Computed values

r²SCAN+rVV10 with independent particles and HSE06's gap gives RaTeI (C2/m) an electronic contribution to the relative permittivity at the independent-particle level of 7.17, a polarization anisotropy of the absorption onset of 1.36 eV, a maximum theoretical power conversion efficiency (PCE) of a solar absorber layer 500 nm thick of 28.7 % and an α at λ = 589 nm of 46.65 per μm. r²SCAN with independent particles and HSE06's gap gives O7Ta2Ti (No. 8) an electronic contribution to the relative permittivity at the independent-particle level of 4.43, an Abbe value of 24.1, a polarization anisotropy of the absorption onset of 0.31 eV and an α at λ = 589 nm of 0.00 per μm.